Relaxed structures from a DFT study of interstitial Ta in B4C (Cm)

They can include metastable forms and reference structures, such as a clean host or a free molecule. Learned potentials proposed many of the starting structures, and made any amorphous part.

A periodic cell (B96C24Ta, charge -1), relaxed in HSE06 with forces of up to 0.10 eV/Å left:
121
Lattice="-4.8622 0 8.8409 -8.7521 -5.594 -0.0004 8.7521 -5.594 0.0004" pbc="T T T"
B -4.349 -8.411 0.019
B 0.001 -5.587 0.006
B 0.935 -9.717 0.466
B -3.493 -6.963 0.516
B 0.876 -7.013 0.528
B 5.218 -6.961 0.497
B -3.485 -4.247 0.479
B 0.88 -4.151 0.533
B 5.273 -4.244 0.544
B 0.945 -1.439 0.484
B -6.281 -4.677 1.238
B -1.993 -1.951 1.24
B -0.486 -0.965 1.204
B -1.978 -7.496 1.343
B -6.32 -6.496 1.322
B 2.364 -6.488 1.347
B -1.996 -3.735 1.334
B -0.468 -10.279 1.395
B -1.955 -9.295 1.368
B -4.921 -7.497 1.426
B 3.778 -7.504 1.393
B -0.564 -6.491 1.437
B -0.559 -4.682 1.433
B 2.381 -4.688 1.35
B -4.911 -3.708 1.371
B 3.816 -3.708 1.445
B 1.17 -9.638 2.172
B 5.259 -7.008 2.243
B -3.44 -4.245 2.236
B -3.432 -9.798 2.292
B -7.775 -6.987 2.308
B -3.417 -6.976 2.267
B 0.933 -6.998 2.291
B 0.946 -4.147 2.287
B -6.733 -5.546 2.703
B -2.528 -8.374 2.815
B 1.811 -5.579 2.79
B -2.592 -2.855 2.777
B -4.345 -8.389 2.913
B 0.015 -5.579 2.908
B -4.381 -2.82 2.882
B -8.339 -5.265 2.981
C 1.045 -8.341 3.074
C -3.285 -5.595 3.079
C 5.367 -5.622 3.087
C 1.082 -2.794 3.104
Ta -1.35 -0.746 3.184
B -4.598 -5.598 3.62
B 4.066 -5.634 3.649
B -0.282 -2.521 3.637
B -0.27 -8.798 3.712
C -1.657 -8.319 4.122
C -5.937 -5.577 4.103
C 2.724 -5.588 4.111
C -1.704 -2.83 4.098
C -9.004 -4.692 4.209
C -5.085 -8.385 4.409
B 1.908 -8.385 4.409
B -2.445 -5.577 4.433
C -0.712 -5.581 4.404
C -5.102 -2.795 4.404
B 1.938 -2.805 4.411
B 6.006 -5.636 4.622
B -1.66 -9.732 4.88
B -5.966 -6.954 4.944
B -1.589 -7.003 4.934
B -1.583 -4.157 4.945
B 2.781 -6.963 4.96
B -5.948 -4.211 4.954
B 2.807 -4.222 4.958
B -1.8 -1.548 5.111
B -8.914 -6.616 5.715
B -4.455 -9.263 5.797
B -7.427 -7.511 5.846
B -4.457 -7.476 5.768
B -0.08 -6.489 5.762
B -8.746 -4.712 5.772
B -0.069 -4.693 5.76
B -4.446 -3.683 5.781
B -4.494 -1.902 5.823
B -3.057 -10.257 5.928
B 1.344 -7.481 5.864
B -3.023 -6.483 5.865
B -3.017 -4.674 5.872
B -7.373 -3.691 5.924
B 1.362 -3.71 5.858
B -3.13 -0.933 6.029
B -1.493 -9.776 6.667
B -5.9 -6.955 6.69
B -1.501 -7.013 6.685
B 2.85 -6.964 6.713
B -5.864 -4.209 6.705
B -1.496 -4.176 6.702
B 2.871 -4.203 6.698
B -1.539 -1.472 6.751
B -5.018 -8.365 7.216
B -9.371 -5.621 7.15
B -0.626 -5.593 7.208
B -5.013 -2.794 7.235
B -6.8 -8.389 7.332
B -11.159 -5.597 7.342
B -2.419 -5.594 7.335
B -6.785 -2.788 7.332
C -1.349 -8.395 7.501
C -5.731 -5.583 7.523
C 3.033 -5.576 7.52
C -1.335 -2.841 7.571
B -2.701 -8.372 7.935
B -7.092 -5.608 7.939
B 1.681 -5.575 7.974
B -2.689 -2.822 7.976
C -4.035 -8.351 8.467
C -8.426 -5.615 8.463
C 0.341 -5.594 8.495
C -4.028 -2.808 8.485
C -7.496 -8.395 8.832
B -0.485 -8.399 8.806
B -13.529 -5.563 8.783
C -11.813 -5.579 8.797
C -3.132 -5.583 8.825
C -7.513 -2.8 8.795

A periodic cell (B96C24Ta, charge +4, net moment 1 μB), relaxed in DD-RSH-CAM with forces of up to 0.26 eV/Å left:
121
Lattice="-4.8622 0 8.8409 -8.7521 -5.594 -0.0004 8.7521 -5.594 0.0004" pbc="T T T"
B 0 -5.601 0.003
B 0.933 -9.756 0.49
B -3.471 -6.991 0.548
B 0.879 -7.025 0.507
B 5.281 -6.919 0.528
B 0.87 -4.168 0.534
B 5.254 -4.245 0.527
B 0.956 -1.453 0.514
Ta -5.585 -5.435 0.614
B -3.451 -4.178 0.552
B -2.002 -9.294 1.32
B -1.97 -7.499 1.343
B 2.399 -6.471 1.331
B 2.386 -4.7 1.349
B -1.985 -1.907 1.33
B -0.634 -10.328 1.408
B 3.854 -7.388 1.44
B -0.558 -6.521 1.434
B -1.968 -3.707 1.376
B 3.827 -3.74 1.449
B -0.596 -0.922 1.42
B -4.857 -7.573 1.515
B -0.559 -4.712 1.453
B -4.861 -3.516 1.566
B -6.426 -6.959 1.747
B -6.503 -3.851 1.933
B 0.754 -9.878 2.296
B -3.396 -9.815 2.286
B -3.366 -6.975 2.322
B 0.969 -7.016 2.252
B 5.372 -6.933 2.285
B -3.384 -4.197 2.335
B 0.956 -4.202 2.284
B 0.825 -1.489 2.325
B -2.465 -8.401 2.799
B -6.883 -5.625 2.815
B 1.843 -5.604 2.806
B -2.496 -2.77 2.811
B -8.797 -5.659 2.923
B 0.042 -5.617 2.941
C 1.344 -8.472 2.95
B -4.274 -8.411 2.978
B -4.262 -2.74 2.992
C -3.301 -5.588 3.115
C 5.487 -5.579 3.092
C 1.099 -2.863 3.124
B -0.084 -8.406 3.362
B 4.139 -5.588 3.585
B -0.236 -2.845 3.621
B -4.609 -5.613 3.713
C -1.41 -8.388 4.015
C -5.986 -5.605 4.123
C 2.792 -5.604 4.081
C -1.582 -2.802 4.095
B -6.787 -8.407 4.434
C -5.061 -8.4 4.418
B -11.156 -5.586 4.394
C -9.448 -5.616 4.407
B -2.407 -5.606 4.428
C -0.686 -5.6 4.411
B -6.763 -2.825 4.43
C -5.039 -2.793 4.43
B -1.492 -9.736 4.891
B -1.51 -7.046 4.921
B 2.824 -6.957 4.941
B 2.827 -4.248 4.946
B -1.549 -1.448 4.932
B -5.938 -6.967 4.971
B -5.917 -4.25 4.976
B -1.553 -4.164 4.955
B -2.978 -10.229 5.768
B -4.426 -9.292 5.761
B -4.426 -7.498 5.775
B 1.366 -7.494 5.824
B -8.804 -6.527 5.771
B -2.989 -6.526 5.842
B -0.04 -6.496 5.77
B -8.788 -4.702 5.755
B -0.043 -4.7 5.773
B -7.374 -3.718 5.849
B -4.415 -3.712 5.788
B -4.427 -1.903 5.769
B -3.002 -0.922 5.789
B -7.378 -7.499 5.862
B -2.994 -4.698 5.857
B 1.377 -3.713 5.855
B -1.474 -9.731 6.649
B -5.872 -6.977 6.711
B -1.478 -7.024 6.685
B 2.876 -6.983 6.678
B -5.865 -4.227 6.711
B -1.483 -4.176 6.698
B 2.889 -4.228 6.684
B -1.5 -1.45 6.671
B -4.995 -8.401 7.219
B -11.259 -5.578 7.175
B -9.379 -5.597 7.177
B -0.624 -5.598 7.218
B -4.993 -2.798 7.226
B -6.786 -8.405 7.322
B -2.409 -5.605 7.325
B -6.792 -2.802 7.313
C -1.352 -8.398 7.53
C -5.758 -5.601 7.541
C 2.92 -5.609 7.472
C -1.367 -2.795 7.532
B -2.724 -8.323 7.937
B 1.579 -5.581 7.925
B -7.106 -5.598 8.003
B -2.725 -2.867 7.967
C -4.045 -8.387 8.504
C -12.186 -5.567 8.5
C -8.455 -5.581 8.538
C 0.293 -5.584 8.521
C -4.049 -2.811 8.515
B 3.799 -5.63 8.741
C -7.515 -8.407 8.804
B -0.474 -8.328 8.837
C -3.132 -5.597 8.812
C -7.514 -2.78 8.808
B -0.482 -2.832 8.837

A periodic cell (B96C24Ta, charge +3), relaxed in DD-RSH-CAM with forces of up to 0.29 eV/Å left:
121
Lattice="-4.8622 0 8.8409 -8.7521 -5.594 -0.0004 8.7521 -5.594 0.0004" pbc="T T T"
B -0.004 -5.594 0.004
B 4.38 -2.829 0.011
B 0.938 -9.741 0.477
B 0.879 -7.018 0.503
B 5.292 -6.919 0.526
B 0.871 -4.158 0.54
B 5.256 -4.245 0.532
B 0.999 -1.423 0.514
B -3.482 -6.992 0.558
Ta -5.647 -5.438 0.603
B -3.466 -4.178 0.555
B -1.992 -9.304 1.321
B -1.969 -7.504 1.34
B 2.4 -6.468 1.33
B -1.97 -1.903 1.333
B -0.618 -10.333 1.405
B 3.861 -7.387 1.431
B -0.558 -6.522 1.433
B 2.385 -4.693 1.357
B -1.972 -3.707 1.376
B -0.563 -0.93 1.423
B -4.863 -7.585 1.546
B -0.561 -4.711 1.455
B 3.838 -3.744 1.46
B -4.858 -3.515 1.555
B -6.401 -6.912 1.711
B -6.497 -3.844 1.916
B 0.968 -7.018 2.249
B -3.386 -9.822 2.285
B -3.364 -6.987 2.322
B 5.375 -6.937 2.28
B -7.978 -4.299 2.293
B -3.387 -4.195 2.331
B 0.948 -4.205 2.292
B 0.879 -1.53 2.35
B -2.459 -8.407 2.797
B -6.872 -5.633 2.817
B 1.84 -5.607 2.805
B -2.502 -2.772 2.809
C 1.348 -8.476 2.945
B -8.772 -5.681 2.921
B 0.038 -5.623 2.937
B -4.265 -8.421 2.976
B -4.265 -2.743 2.982
C -3.303 -5.592 3.111
C 5.491 -5.586 3.09
C 1.046 -2.89 3.166
B -0.083 -8.421 3.343
B 4.142 -5.588 3.579
B -4.621 -5.619 3.684
B -0.275 -2.869 3.665
C -1.401 -8.388 4.01
C -5.984 -5.604 4.131
C 2.795 -5.604 4.078
C -1.62 -2.802 4.112
C -5.065 -8.4 4.416
B -11.148 -5.587 4.386
C -9.442 -5.623 4.4
B -2.415 -5.608 4.429
C -0.691 -5.602 4.41
B -6.76 -2.826 4.426
C -5.037 -2.792 4.428
B 1.958 -2.819 4.437
B -1.48 -9.738 4.88
B -1.509 -7.048 4.919
B 2.826 -6.957 4.938
B 2.827 -4.248 4.948
B -1.553 -1.445 4.937
B -5.941 -6.969 4.97
B -5.914 -4.25 4.977
B -1.566 -4.166 4.962
B -2.971 -10.219 5.749
B -4.426 -9.289 5.758
B -4.43 -7.498 5.774
B 1.367 -7.495 5.821
B -8.807 -6.527 5.776
B -2.991 -6.53 5.842
B -0.043 -6.496 5.77
B -8.784 -4.705 5.753
B -0.047 -4.699 5.775
B -7.371 -3.717 5.847
B -4.414 -3.708 5.791
B -4.426 -1.899 5.767
B -3.002 -0.913 5.784
B -7.379 -7.502 5.865
B -2.998 -4.702 5.862
B 1.379 -3.715 5.861
B -1.471 -9.728 6.637
B -5.876 -6.976 6.712
B -1.48 -7.026 6.687
B 2.875 -6.982 6.675
B -5.864 -4.224 6.714
B -1.486 -4.175 6.703
B 2.891 -4.229 6.687
B -1.505 -1.441 6.675
B -4.997 -8.397 7.217
B -11.269 -5.552 7.152
B -9.383 -5.591 7.178
B -0.627 -5.597 7.219
B -4.988 -2.793 7.226
B -6.787 -8.405 7.326
B -2.411 -5.605 7.326
B -6.789 -2.8 7.312
C -1.35 -8.398 7.53
C -5.772 -5.599 7.546
C 2.914 -5.612 7.471
C -1.365 -2.792 7.538
B 1.578 -5.579 7.929
B -2.72 -8.341 7.955
B -7.12 -5.6 8.021
B -2.72 -2.851 7.983
C -4.054 -8.372 8.497
C -8.47 -5.579 8.544
C 0.292 -5.582 8.52
C -12.202 -5.528 8.451
C -4.046 -2.8 8.517
B 3.796 -5.633 8.742
C -7.514 -8.407 8.81
B -0.465 -8.324 8.837
C -3.134 -5.591 8.814
C -7.508 -2.777 8.809

A periodic cell (B96C24Ta, charge +2, net moment 1 μB), relaxed in DD-RSH-CAM with forces of up to 0.36 eV/Å left:
121
Lattice="-4.8622 0 8.8409 -8.7521 -5.594 -0.0004 8.7521 -5.594 0.0004" pbc="T T T"
B -4.36 -8.402 0.009
B 8.639 -5.622 0
B -4.36 -2.81 0.003
B 0.824 -9.79 0.531
B 0.91 -7.059 0.466
B -3.49 -6.969 0.534
B -3.51 -4.255 0.527
B 5.235 -4.269 0.546
B 0.864 -4.18 0.492
B 0.861 -1.443 0.512
B 5.258 -6.98 0.57
B -1.99 -7.529 1.346
B -0.556 -6.564 1.331
B -6.359 -6.491 1.324
B 2.412 -6.517 1.299
B -6.396 -4.713 1.345
B 2.396 -4.72 1.322
B -2.015 -9.324 1.369
B -4.938 -7.485 1.433
B 3.812 -7.509 1.436
B -0.577 -4.737 1.389
B -4.964 -3.725 1.43
B -2.014 -3.746 1.354
B 3.801 -3.703 1.437
B -2.02 -1.965 1.361
B -0.605 -10.308 1.475
B -0.584 -0.959 1.501
B 0.998 -7.078 2.197
B 0.966 -4.193 2.213
B 0.939 -9.777 2.278
B -3.42 -6.975 2.285
B 5.303 -6.987 2.297
B -3.457 -4.246 2.274
B 5.302 -4.234 2.287
B 0.995 -1.44 2.27
B -2.564 -8.415 2.806
B 0.003 -5.784 2.761
B -6.927 -5.595 2.806
B 1.842 -5.634 2.753
B -2.616 -2.809 2.785
B -4.357 -8.392 2.906
B -4.391 -2.816 2.911
B -8.732 -5.579 2.97
B -0.452 -2.258 3.041
C 1.058 -8.401 3.085
C -3.293 -5.599 3.101
C 5.444 -5.61 3.117
C 1.032 -2.824 3.07
B -0.294 -8.409 3.571
B -4.635 -5.599 3.581
B 4.095 -5.603 3.582
C -1.613 -2.629 4.012
C -1.63 -8.475 4.101
C -5.982 -5.589 4.084
C 2.746 -5.592 4.085
C -0.735 -6.005 4.166
B -2.459 -11.175 4.446
B -6.799 -8.355 4.407
C -5.079 -8.394 4.386
B 1.923 -8.392 4.418
C -9.453 -5.578 4.447
B -2.353 -5.52 4.367
Ta -0.027 -4.157 4.444
C -5.103 -2.797 4.395
B -1.561 -7.106 4.884
B 2.806 -6.959 4.949
B -5.933 -6.935 4.949
B -5.958 -4.23 4.946
B -1.569 -9.779 4.971
B 2.868 -4.228 4.96
B -1.999 -3.824 5.002
B -1.57 -1.364 4.972
B -4.401 -7.472 5.743
B 0.008 -6.425 5.696
B -4.374 -9.261 5.753
B 1.369 -7.485 5.85
B -8.812 -6.492 5.804
B -2.978 -6.494 5.83
B -8.805 -4.697 5.793
B -4.474 -3.676 5.766
B -4.446 -1.881 5.772
B -2.993 -10.27 5.87
B -7.359 -7.453 5.886
B -3.062 -4.691 5.859
B -7.395 -3.697 5.863
B -3.019 -0.894 5.879
B 1.536 -3.647 6.025
B 0.361 -4.777 6.362
B -1.365 -4.119 6.646
B -5.72 -9.809 6.714
B -1.484 -9.759 6.717
B -1.481 -7.002 6.68
B -5.82 -6.937 6.697
B 2.869 -6.935 6.704
B -5.883 -4.2 6.693
B -1.499 -1.413 6.725
B -4.914 -8.367 7.206
B -9.372 -5.593 7.245
B -5 -2.777 7.215
B -11.181 -5.592 7.35
B -2.419 -5.606 7.297
B -6.792 -2.783 7.335
B -6.69 -8.332 7.386
B -0.652 -5.63 7.379
C -1.32 -8.369 7.511
C -5.726 -5.571 7.495
C 2.907 -5.563 7.528
C -1.345 -2.789 7.534
B 1.391 -5.395 7.664
B -2.66 -8.426 7.993
B -7.071 -5.59 7.986
B -2.692 -2.799 8.013
C -4.001 -8.437 8.502
C -8.406 -5.611 8.513
C -4.045 -2.805 8.503
C 0.289 -5.667 8.633
C -7.486 -8.412 8.837
C -11.938 -5.617 8.822
B -4.851 -5.614 8.791
C -3.127 -5.606 8.779
C -7.501 -2.811 8.829

A periodic cell (B96C24Ta, charge +1), relaxed in DD-RSH-CAM with forces of up to 0.31 eV/Å left:
121
Lattice="-4.8622 0 8.8409 -8.7521 -5.594 -0.0004 8.7521 -5.594 0.0004" pbc="T T T"
B -4.361 -8.398 0.007
B -4.363 -2.81 0.003
B 0.823 -9.787 0.531
B 0.921 -7.058 0.453
B -3.491 -6.966 0.534
B -3.507 -4.251 0.529
B 5.24 -4.265 0.545
B 0.863 -4.18 0.493
B 0.852 -1.443 0.514
B 5.252 -6.982 0.571
B -1.988 -7.526 1.343
B -0.543 -6.572 1.319
B -6.37 -6.493 1.333
B 2.423 -6.513 1.285
B 2.397 -4.715 1.316
B -2.011 -9.32 1.368
B -4.942 -7.484 1.433
B 3.812 -7.513 1.432
B -6.404 -4.71 1.352
B -0.572 -4.744 1.394
B -4.963 -3.728 1.431
B -2.009 -3.738 1.356
B 3.806 -3.703 1.434
B -2.022 -1.95 1.353
B -0.607 -10.31 1.467
B -0.598 -0.954 1.479
B 1.027 -7.088 2.176
B 0.974 -4.194 2.212
B 0.924 -9.772 2.285
B -3.421 -6.971 2.285
B 5.298 -6.985 2.294
B -3.452 -4.241 2.278
B 5.306 -4.231 2.285
B 0.967 -1.437 2.276
B 1.849 -5.638 2.741
B -2.564 -8.412 2.805
B 0.025 -5.824 2.751
B -6.937 -5.594 2.808
B -2.608 -2.796 2.786
B -4.358 -8.39 2.904
B -4.389 -2.817 2.916
B -8.742 -5.576 2.963
C 1.038 -8.396 3.083
C -3.282 -5.597 3.106
C 5.441 -5.606 3.115
C 1.057 -2.837 3.079
B -0.399 -2.294 3.156
B -0.314 -8.283 3.6
B -4.623 -5.593 3.593
B 4.093 -5.608 3.582
C -1.616 -2.613 4.018
C -1.651 -8.482 4.113
C -0.686 -6.098 4.138
C -5.981 -5.588 4.081
C 2.745 -5.594 4.083
B -2.46 -11.174 4.445
B -6.795 -8.364 4.415
C -5.069 -8.387 4.39
B 1.918 -8.393 4.412
C -9.456 -5.569 4.446
B -2.3 -5.515 4.353
Ta -0.066 -4.221 4.427
C -5.105 -2.795 4.403
B -1.59 -7.12 4.902
B -5.929 -6.935 4.949
B -5.961 -4.229 4.947
B -1.575 -9.781 4.968
B 2.801 -6.962 4.95
B 2.876 -4.224 4.957
B -1.961 -3.877 4.995
B -1.567 -1.358 4.968
B 0.028 -6.433 5.695
B -4.37 -9.254 5.754
B -4.396 -7.461 5.751
B -8.809 -6.485 5.805
B -2.968 -6.48 5.84
B -8.813 -4.691 5.793
B -4.49 -3.687 5.782
B -4.453 -1.885 5.775
B -2.996 -10.274 5.868
B -7.355 -7.452 5.886
B 1.365 -7.499 5.856
B -3.076 -4.646 5.863
B -7.401 -3.702 5.859
B -3.019 -0.9 5.877
B 1.532 -3.644 6.006
B 0.362 -4.786 6.36
B -1.358 -4.119 6.644
B -5.723 -9.806 6.705
B -1.491 -9.758 6.716
B -1.474 -6.995 6.682
B -5.822 -6.936 6.696
B 2.863 -6.938 6.705
B -5.897 -4.2 6.696
B -1.498 -1.41 6.723
B -4.92 -8.365 7.203
B -9.376 -5.588 7.244
B -5.013 -2.779 7.22
B -2.422 -5.597 7.29
B -6.802 -2.788 7.338
B -6.696 -8.335 7.377
B -11.185 -5.594 7.351
B -0.655 -5.612 7.384
C -1.322 -8.369 7.512
C -5.729 -5.572 7.497
C 2.904 -5.559 7.521
C -1.348 -2.782 7.536
B 1.385 -5.409 7.665
B -2.663 -8.422 7.98
B -7.073 -5.588 7.987
B -2.698 -2.805 8.001
C -4.001 -8.438 8.494
C -8.409 -5.607 8.513
C -4.05 -2.805 8.502
C 0.284 -5.666 8.639
C -7.488 -8.41 8.835
C -11.94 -5.614 8.826
B -4.846 -5.613 8.788
C -3.123 -5.609 8.771
B 3.776 -5.618 8.837
C -7.508 -2.806 8.832

A periodic cell (B96C24Ta, net moment 1 μB), relaxed in DD-RSH-CAM with forces of up to 0.24 eV/Å left:
121
Lattice="-4.8622 0 8.8409 -8.7521 -5.594 -0.0004 8.7521 -5.594 0.0004" pbc="T T T"
B 8.647 -5.611 0.004
B -4.362 -2.811 0.002
B 4.391 -2.806 0.001
B 0.932 -7.05 0.44
B 0.822 -9.775 0.546
B -3.488 -6.969 0.532
B -3.509 -4.252 0.53
B 5.248 -4.266 0.543
B 0.867 -4.171 0.484
B 0.859 -1.438 0.518
B 5.258 -6.977 0.564
B -1.983 -7.53 1.343
B -0.535 -6.568 1.303
B -6.368 -6.481 1.341
B 2.435 -6.504 1.271
B 2.405 -4.709 1.308
B -2.008 -9.32 1.374
B -4.941 -7.482 1.428
B 3.821 -7.509 1.426
B -6.414 -4.692 1.369
B -0.572 -4.736 1.38
B -4.963 -3.724 1.434
B -2.012 -3.736 1.354
B 3.809 -3.699 1.428
B -2.018 -1.95 1.354
B -0.606 -10.305 1.477
B -0.593 -0.953 1.482
B 1.058 -7.095 2.156
B 0.98 -4.19 2.203
B 0.898 -9.734 2.318
B -3.421 -6.977 2.28
B 5.303 -6.987 2.292
B -3.452 -4.245 2.279
B 5.307 -4.228 2.287
B 0.967 -1.43 2.284
B 0.05 -5.808 2.713
B 1.862 -5.638 2.725
B -2.551 -8.412 2.818
B -6.938 -5.578 2.816
B -2.605 -2.802 2.788
B -4.357 -8.389 2.899
B -4.388 -2.816 2.915
B -8.742 -5.567 2.969
C 0.989 -8.358 3.1
C -3.284 -5.606 3.095
C 5.44 -5.609 3.116
C 1.055 -2.844 3.085
B -0.397 -2.312 3.165
B 4.093 -5.607 3.585
B -0.342 -7.889 3.706
B -4.604 -5.591 3.651
C -1.607 -2.651 4.022
C -1.665 -8.472 4.133
C -0.566 -6.306 4.122
C -5.981 -5.584 4.09
C 2.742 -5.595 4.081
B -2.452 -11.179 4.444
B -6.805 -8.369 4.424
C -5.075 -8.386 4.386
B 1.899 -8.385 4.403
C -9.456 -5.572 4.445
B -2.316 -5.563 4.354
Ta -0.058 -4.301 4.407
C -5.111 -2.792 4.401
B -1.564 -9.773 4.95
B -5.965 -4.219 4.946
B -1.731 -7.142 4.957
B 2.799 -6.966 4.952
B -5.942 -6.934 4.951
B 2.876 -4.224 4.958
B -1.943 -3.955 4.974
B -1.567 -1.377 4.965
B -4.414 -7.455 5.748
B 0.042 -6.46 5.704
B -4.372 -9.255 5.75
B -8.813 -6.487 5.801
B -3.018 -6.443 5.835
B -8.813 -4.693 5.789
B -4.491 -3.677 5.786
B -4.455 -1.883 5.777
B -2.99 -10.275 5.864
B -7.364 -7.458 5.884
B 1.373 -7.51 5.876
B -3.106 -4.644 5.88
B -7.399 -3.705 5.858
B -3.017 -0.903 5.876
B 1.516 -3.656 5.997
B 0.383 -4.842 6.352
B -1.343 -4.138 6.634
B -5.725 -9.81 6.705
B -1.489 -9.763 6.711
B -1.463 -6.995 6.675
B -5.838 -6.942 6.694
B 2.87 -6.938 6.71
B -5.896 -4.198 6.695
B -1.497 -1.418 6.718
B -4.927 -8.368 7.2
B -9.378 -5.593 7.24
B -5.012 -2.775 7.223
B -2.428 -5.561 7.297
B -6.794 -2.791 7.343
B -6.707 -8.345 7.373
B -11.183 -5.597 7.353
B -0.701 -5.606 7.402
C -1.319 -8.375 7.513
C -5.732 -5.573 7.492
C 2.924 -5.56 7.525
C -1.335 -2.796 7.519
B 1.4 -5.437 7.635
B -2.663 -8.416 7.967
B -7.075 -5.588 7.982
B -2.696 -2.838 7.956
C -4.001 -8.435 8.486
C -8.409 -5.608 8.511
C -4.036 -2.795 8.498
C 0.291 -5.661 8.626
C -7.487 -8.413 8.835
C -11.937 -5.606 8.836
B -4.845 -5.607 8.78
C -3.123 -5.589 8.765
C -7.506 -2.807 8.834

A periodic cell (B96C24Ta, charge -2, net moment 1 μB), relaxed in DD-RSH-CAM with forces of up to 0.37 eV/Å left:
121
Lattice="-4.8622 0 8.8409 -8.7521 -5.594 -0.0004 8.7521 -5.594 0.0004" pbc="T T T"
B -4.348 -8.411 0.01
B 0.003 -5.589 0.008
B 0.918 -9.727 0.475
B -3.496 -6.962 0.51
B 0.883 -7.016 0.53
B 5.226 -6.975 0.486
B -3.491 -4.254 0.472
B 0.884 -4.151 0.536
B 5.277 -4.243 0.534
B 0.937 -1.441 0.493
B -6.283 -4.679 1.242
B -1.99 -1.952 1.219
B -0.544 -1.004 1.181
B -1.976 -7.49 1.335
B -6.333 -6.505 1.319
B 2.376 -6.49 1.348
B -1.993 -3.732 1.322
B -0.478 -10.296 1.417
B -1.953 -9.291 1.362
B -4.927 -7.496 1.418
B 3.786 -7.508 1.391
B -0.556 -6.493 1.438
B -0.555 -4.685 1.435
B 2.388 -4.69 1.353
B -4.911 -3.715 1.368
B 3.819 -3.707 1.436
B 1.179 -9.633 2.18
B 5.279 -7.012 2.225
B -3.435 -4.243 2.234
B -7.803 -6.982 2.313
B -3.42 -6.974 2.261
B 0.946 -6.999 2.296
B 0.956 -4.151 2.293
B 5.322 -4.205 2.274
B -6.729 -5.539 2.701
B -2.53 -8.373 2.802
B 1.841 -5.582 2.799
B -2.578 -2.845 2.767
B -4.347 -8.391 2.906
B 0.029 -5.582 2.91
B -4.376 -2.818 2.882
C 5.37 -5.623 3.015
B -8.324 -5.247 3.004
C 1.052 -8.338 3.083
C -3.282 -5.596 3.075
C 1.089 -2.799 3.098
Ta -1.303 -0.677 3.214
B -4.596 -5.595 3.612
B -0.264 -8.793 3.727
B -0.253 -2.469 3.657
B 4.163 -5.632 3.776
C -1.669 -8.327 4.111
C -5.932 -5.575 4.104
C 2.758 -5.591 4.114
C -1.689 -2.817 4.09
C -8.987 -4.666 4.25
C -5.082 -8.38 4.408
B 1.918 -8.383 4.412
B -2.439 -5.576 4.426
C -0.705 -5.582 4.4
C -5.096 -2.794 4.411
B 1.943 -2.804 4.402
B 5.907 -5.64 4.598
B -1.691 -9.756 4.86
B -5.968 -6.95 4.941
B -1.589 -7.012 4.929
B -1.573 -4.149 4.936
B 2.778 -6.955 4.97
B -5.94 -4.212 4.958
B 2.81 -4.226 4.957
B -1.834 -1.541 5.104
B -8.929 -6.611 5.706
B -4.458 -9.25 5.803
B -7.437 -7.509 5.841
B -4.461 -7.468 5.768
B -0.078 -6.495 5.761
B -8.732 -4.71 5.797
B -0.064 -4.695 5.756
B -4.441 -3.682 5.788
B -4.504 -1.907 5.84
B -3.069 -10.244 5.925
B 1.344 -7.488 5.867
B -3.021 -6.481 5.86
B -3.01 -4.671 5.866
B -7.362 -3.699 5.938
B 1.365 -3.71 5.853
B -3.155 -0.938 6.027
B -1.509 -9.778 6.662
B -1.501 -7.016 6.683
B 2.846 -6.964 6.724
B -5.908 -6.949 6.69
B -5.855 -4.211 6.711
B -1.491 -4.175 6.699
B 2.873 -4.201 6.696
B -1.555 -1.471 6.747
B -5.024 -8.359 7.219
B -9.388 -5.621 7.151
B -0.623 -5.596 7.204
B -5.014 -2.796 7.248
B -6.804 -8.388 7.328
B -11.184 -5.598 7.342
B -2.417 -5.596 7.333
B -6.786 -2.796 7.339
C -1.361 -8.396 7.499
C -5.735 -5.583 7.529
C 3.031 -5.567 7.516
C -1.335 -2.844 7.566
B -2.711 -8.391 7.942
B -7.107 -5.602 7.916
B 1.69 -5.596 8.002
B -2.687 -2.805 7.978
C -4.045 -8.356 8.473
C -8.437 -5.621 8.457
C 0.338 -5.601 8.49
C -4.024 -2.81 8.488
C -7.495 -8.389 8.824
B -13.546 -5.579 8.789
C -11.831 -5.578 8.797
C -3.129 -5.584 8.824
B -9.24 -2.814 8.798
C -7.529 -2.828 8.783
